DFT results

Formula, Symmetry, System, Functional, Remark, Result, experiment
PdGa4Al, I4/mcm, -, HISS, -, electronic DOS in a window of about ±0.4 eV centered on the Fermi energy 0.169 states/eV per atom, -
monoclinic Ge5SnSiC, Cm, -, HSE06, -, theoretical energy gap 0.00 eV, -
monoclinic Pb5Sn3SSe7, Pm, "point defect Se_Pb^{0} (site 2 of 5), 32-atom cell", PBEsol, -, theoretical HOMO-LUMO gap 0.033 eV, -
monoclinic PdF5, C2/c, "point defect V_F^{0} (site 3 of 3), 36-atom cell", r²SCAN+D3(BJ), -, electronic DOS in a window of about ±0.4 eV centered on the Fermi energy 0.801 states/eV per atom, -
trigonal NaRhS2, P-3m1, "(11-20) surface plane, 3.6 Å film", rSCAN, doubtful: it includes the strain energy of another functional's geometry, surface formation energy 0.84 J/m2, -
orthorhombic ordered WS0.5Te1.5, Pmn2_1, "point defect V_W^{0} (next to 3 S and 3 Te), 24-atom cell, from the pure elements", r²SCAN+rVV10, -, defect formation energy 3.49 eV, -
tetragonal TaAsO5, P4/n, "(100) surface plane, 6.6 Å film", HSE06, -, E_vac − E_CBM 4.87 eV, -
cubic ScZrRh2, Fm-3m, "point defect Nb_Zr, 1 in 8", r2SCAN, -, cell length a 6.486 Å; avg. dopant–NN distance (8 neighbors) 2.755 Å; relative change in mean atomic volume -0.552 %, -
monoclinic MnAu8Cu2, C2/m, "(110) surface plane, 7.7 Å film", HSE06, -, work function Φ 4.66 eV, -
hexagonal ThCd2, P6/mmm, "(10-11) surface plane, 8.0 Å film", r²SCAN+SOC, -, theoretical energy gap 0.00 eV, -
GaAl2N3, P4/nmm, "O substituting for N (next to 5 Al and 1 Ga), 1 in 24", HSE06, -, theoretical HOMO-LUMO gap 0.000 eV, -
cubic MnCr2Se4, Fd-3m, "point defect Cr_Mn^{0}, 28-atom cell, from the pure elements", PBEsol, -, defect formation energy 0.37 eV, -
GeSbTe3, P21/m, -, r²SCAN+rVV10, -, volume 30.4 A^3/atom, -
monoclinic Zr4Ta2C5, C2/m, -, HSE03+SOC, -, volume 13.3 A^3/atom, -
Ga3Al2P3Sb2, Cm, "Ge substituting for P (site 2 of 2), 1 in 9", PBEsol, doubtful, substitution energy 1.29 eV, -
orthorhombic Sr2Rh4ZnGa3, C222, -, r2SCAN, -, electronic DOS in a window of about ±0.4 eV centered on the Fermi energy 0.344 states/eV per atom, -
Pb3Sn3SeTe5, P2/m, "(110) surface, 7.7 Å film", PBEsol, -, ionization energy 4.80 eV, -
monoclinic Ti6N5, C2/m, "(110) surface plane, 12.8 Å film", HSE06, -, theoretical energy gap 0.00 eV, -
tetragonal TaW3, P4/mmm, "point defect Zr_Ta, 1 in 8", r²SCAN+SOC, -, electronic DOS in a window of about ±0.4 eV centered on the Fermi energy 0.393 states/eV per atom, -
monoclinic YIn3, C2/m, -, GAM, -, electronic DOS in a window of about ±0.4 eV centered on the Fermi energy 0.419 states/eV per atom, -
orthorhombic ordered In1.5Al0.5NP, Pmm2, -, WC, -, electronic DOS in a window of about ±0.4 eV centered on the Fermi energy 0.090 states/eV per atom, -
LaRu2Ge2, I4/mmm, "(100) surface, 4.3 Å film", PBEsol, -, electronic DOS in a window of about ±0.2 eV centered on the Fermi energy 1.039 states/eV per atom, -
orthorhombic Y6PdNi, Pmc2_1, "point defect Ti_Y (site 2 of 4), 1 in 24", PBEsol, -, theoretical HOMO-LUMO gap 0.000 eV, -
cubic Cs2KMoF6, Fm-3m, -, r²SCAN+rVV10, -, maximum site-projected spin moment 1.970 μ_B, -
monoclinic Zr4SiC2, P2_1/m, "point defect V_Zr^{0} (4-fold site), 28-atom cell", r²SCAN+D3(BJ)-ATM, -, electronic DOS in a window of about ±0.4 eV centered on the Fermi energy 0.492 states/eV per atom, -
scandium oxyiodide, -, two-dimensional (2D) nanosheet, TASK, -, E_vac − E_CBM 3.30 eV, -
tetragonal Pd4Te, P-42_1c, -, rVV10, doubtful: it includes the strain energy of another functional's geometry, enthalpy of formation -0.09 eV per atom, -
cubic NaO3Cl, -, "(001) surface plane, 9.9 Å film", MACE-MPA-0 (machine-learned potential), -, surface formation energy 0.22 J/m2, -
orthorhombic ScPtGe, Pnma, "point defect Pt_i^{0}, 24-atom cell, from the pure elements", HSE06, doubtful: it includes the strain energy of another functional's geometry, defect formation energy 1.38 eV, -
cubic TiTaMoRh, F-43m, -, r2SCAN, -, theoretical energy gap 0.00 eV, -
monoclinic Au2CuAgS8, P2, -, PET-OMat-S (machine-learned potential), -, Voigt–Reuss–Hill shear modulus 18.92 GPa; isotropic Young's modulus in the Voigt–Reuss–Hill (VRH) scheme 48.38 GPa; frequency of the highest optical mode at Γ in the computed cell 451.3 1/cm; VRH Poisson's ratio 0.279; longitudinal acoustic velocity (polycrystalline average) 3.338 km/s; transverse wave speed cT in a polycrystalline solid 1.849 km/s, -
TiGe, Cmcm, -, r2SCAN, -, cell length a 3.620 Å; b-axis length 9.569 Å; cell length c 3.689 Å; ρ_calc 6.263 g/cm3; average nearest-neighbor distance ⟨dNN⟩ 2.560 Å; separation of the closest pair of atoms 2.560 Å, "TiGe (orthorhombic, Pmm2): density 5.86 g/cm³"